LC-ωPBE-D3(BJ)/SMD//B3LYP-D4 gives the Si(OH)<sub>3</sub>-NH<sub>2</sub> + NH<sub>3</sub> reaction in water (Si–N bond breaking, silicon nitride cluster model) (3 extra explicit H2O, [etchant] = 1 M, associative pathway) (remark: this method missed its lab check; ωB97M-V's Si-N barriers are far below those from measured etch rates) an effective activation Gibbs energy at 25 °C (maximum rise above the lowest preceding minimum, reactants included) of 53.6 kJ mol⁻¹ and a decadic logarithm of the Eyring–Polanyi rate per bond in s⁻¹ at 25 °C with etchant at 1 mol dm⁻³ of 3.4. r2SCAN+rVV10 gives two parallel WSi<sub>2</sub>N<sub>4</sub> layers in the registry midway between AbBcBbA BcCaCcB and AbBcBbA CaAbAaC (4 GPa out-of-plane compression, bottom-to-top site notation, anions capitalized) (remark: not checked against measurements) an energy (enthalpy) relative to AbBcBbA BcCaCcB stacking of 26.23 meV per unit cell and an interlayer distance between facing atomic planes of 2.808 angstrom. DD-PBE0 gives O vacancy in amorphous Ga–Sn–Zn–O with a cation ratio Ga:Sn:Zn of 1:2:4 (averaged over sites) (remark: a learned potential made the glass; leaves out levels buried in the valence band, so may be too shallow; some of its traps are shallow in r2SCAN, and may ionise in a larger cell) a filled Kohn-Sham defect level relative to the conduction band minimum, charge 0 of -2.16 eV. r²SCAN predicts that an In atom (bonded to 5 O; 3.58 Å from the defect) at an O vacancy (charge 0; the missing O was bonded to 1 In and 2 Ga; nearest metals Ga at 1.5 Å, Ga at 1.7 Å, In at 2.3 Å, In at 3.5 Å and In at 3.6 Å) in non-crystalline In-Ga oxide of metal composition In:Ga = 1:1 (remark: not checked against measurements; a learned potential made the glass; with the core hole its sign may differ) has a ΔE<sub>B</sub>(In 1s, initial state) with respect to the pristine-film In average of 0.17 eV and a defect-induced initial-state shift in the In 1s binding energy of the same atom of 0.20 eV.